- dinickel silicide (Ni2Si) in Pnma, #62, In hopping between interstitial positions, short axis b, intermediate axis a, long axis c: r2SCAN meta-GGA Bader charge of In (in the lowest state) 0.57 e, magnetic moment of In (in the lowest state) 0 μB, relaxation volume (in the lowest state) 27.3 Å³, shortest In-Ni distance (in the lowest state) 2.44 Å, shortest In-Si distance (in the lowest state) 2.74 Å